First-principles data

PBE+rVV10L predicts that SnCdO2 in P2_1/m has a calculated band gap of 0.47 eV.